compound & symmetry & functional & remark & formation energy per atom [eV/atom] \\
\hline
Ag₂Au₄Ca & I4/mmm, #139 & r2SCAN+SOC & doubtful: it includes the strain energy of another functional's geometry & -0.37 \\
AgAl₃Ti₂ & P3m1, #156 & DFT-HSE06 & doubtful: it includes the strain energy of another functional's geometry & -0.11 \\